Calculated properties

- Ta4WTi2C7 (Cm): LAK (remark: doubtful: the average over energy may be far from the value at the Fermi level itself, and can even change the other way) density of states within about 0.4 eV of the Fermi level 0.287 states/eV per atom
- Au₄Ag₅Sn₃ (P3m1), biaxially strained by +2.4% in the (0001) plane: PBEsol density of states within about 0.4 eV of the Fermi level 0.242 states/eV per atom, mean in-plane stress, positive in tension 3.750 GPa
- ordered Sn₀.₂₅Ge₀.₃₇₅Si₀.₃₇₅ (Cm), uniaxial strain ε = +1.2% along [100]: PBEsol density of states within about 0.4 eV of the Fermi level 0.071 states/eV per atom, energy relative to the unstrained cell 1.367 meV/atom, uniaxial stress, positive in tension 1.455 GPa
- Nb₄Al₃C₆ (P6₃/mmc), at the lattice parameters of Zr₄Al₃C₆: PBEsol density of states within about 0.4 eV of the Fermi level 0.246 states/eV per atom
- Bi-IV (Cmce): r2SCAN density of states within about 0.4 eV of the Fermi level 0.538 states/eV per atom
- Zr3CoNi4Si4 (Pm), on the lattice of Ti3CoNi4Si4: r2SCAN density of states within about 0.4 eV of the Fermi level 0.559 states/eV per atom
- NbMoS4 (P-3m1), +1.6% biaxial strain in the (0001) plane: PBE+D3(BJ) (remark: doubtful: the average over energy may be far from the value at the Fermi level itself, and can even change the other way) density of states within about 0.4 eV of the Fermi level 0.357 states/eV per atom
- SnSi₂CGe₂ (P3m1): optB88-vdW (remark: doubtful) density of states within about 0.4 eV of the Fermi level 0.119 states/eV per atom
- TiTaO₄ (P4̄2₁m), biaxially strained by -2.25% in the (001) plane: AM05 density of states within about 0.4 eV of the Fermi level 0.525 states/eV per atom, spin polarisation near the Fermi level 49.42 %, largest spin moment on one atom 0.681 μB, energy relative to the unstrained cell 13.63 meV/atom, mean in-plane stress, positive in tension -8.520 GPa
- Pt₃IrSi₄ (Cm), uniaxial strain ε = -0.5% along [001]: r2SCAN density of states within about 0.4 eV of the Fermi level 0.212 states/eV per atom, energy relative to the unstrained cell 0.273 meV/atom, uniaxial stress, positive in tension -1.222 GPa
- CaMn₂Pb₂ (I4/mmm), ferromagnetic (100) sheets with alternating magnetization: LDA (VWN) density of states within about 0.4 eV of the Fermi level 0.702 states/eV per atom, largest spin moment on one atom 3.557 μB
- Ta₂NbN₃ (P3), uniaxial strain ε = -1.6% along [112̄0]: RPBE (remark: doubtful: the average over energy may be far from the value at the Fermi level itself, and can even change the other way) density of states within about 0.4 eV of the Fermi level 0.123 states/eV per atom
- HfZr₅N₆ (C2/m), uniaxial strain ε = +1.5% along [010]: PBEsol density of states within about 0.4 eV of the Fermi level 0.319 states/eV per atom, energy relative to the unstrained cell 2.852 meV/atom, uniaxial stress, positive in tension 5.379 GPa
- SrMnSO2 (P4/mmm): r2SCAN density of states within about 0.4 eV of the Fermi level 0.239 states/eV per atom, largest spin moment on one atom 2.749 μB
- spinel Co₂SiO₄, biaxially strained by +1% in the (001) plane: PBE density of states within about 0.4 eV of the Fermi level 0.602 states/eV per atom, spin polarisation near the Fermi level -98.05 %, largest spin moment on one atom 2.594 μB, energy relative to the unstrained cell 1.717 meV/atom, mean in-plane stress, positive in tension 2.955 GPa [expt.: unstrained Co2SiO4 (olivine, Pnma): ordered moment = 3.3 μB (for Co, neutron diffraction)]
- Hf₅TiN₆ (P4/mmm), uniaxial strain ε = +2% along [100]: r2SCAN density of states within about 0.4 eV of the Fermi level 0.328 states/eV per atom
- NbWMo₂S₈ (Pmm2), uniaxial strain ε = +0.8% along [100]: rev-vdW-DF2 density of states within about 0.4 eV of the Fermi level 0.298 states/eV per atom, energy relative to the unstrained cell 0.627 meV/atom, uniaxial stress, positive in tension 1.567 GPa
- Ru2NiAl3 (Pmmm), +0.75% uniaxial strain along [100]: PBE density of states within about 0.4 eV of the Fermi level 0.366 states/eV per atom, energy relative to the unstrained cell 0.565 meV/atom, uniaxial stress, positive in tension 1.793 GPa
- In₃PSb₂ (Fmmm): SCAN (remark: doubtful: the cell's symmetry or starting geometry may have kept it from a lower structure) density of states within about 0.4 eV of the Fermi level 0.526 states/eV per atom
- Ba₂Cu₃O₄Cl₂ (I4/mmm), +2.25% shear deformation between [001] and [100]: LDA density of states within about 0.4 eV of the Fermi level 0.286 states/eV per atom, energy relative to the unstrained cell 0.439 meV/atom, shear stress 0.343 GPa
- TaSn4S10 (P-3m1), +1.6% uniaxial strain along [1-100]: LDA density of states within about 0.4 eV of the Fermi level 0.178 states/eV per atom
- Mo₃SnTe₈ (Pmm2), +2.25% shear deformation between [100] and [001]: LDA density of states within about 0.4 eV of the Fermi level 0.378 states/eV per atom, energy relative to the unstrained cell 1.577 meV/atom, shear stress 0.875 GPa
- ZnNi₂O₄ (Imma): PBEsol density of states within about 0.4 eV of the Fermi level 0.565 states/eV per atom, spin polarisation near the Fermi level 16.42 %, largest spin moment on one atom 0.979 μB
- cubic AlV₂O₄: r2SCAN density of states within about 0.4 eV of the Fermi level 0.433 states/eV per atom, spin polarisation near the Fermi level 99.48 %, largest spin moment on one atom 2.247 μB